W at the Σ5 (310)[001] symmetric tilt grain boundary in fcc Cu (substituting for Cu, 2.47 solute atoms per nm²) was studied in r²SCAN, where its closest W-Cu approach equals 2.62 Å, its Q$_{Bader}$ of solute W equals 0.67 e and its Δδ$_n$ (normal expansion, relative to clean GB) equals 0.04 Å.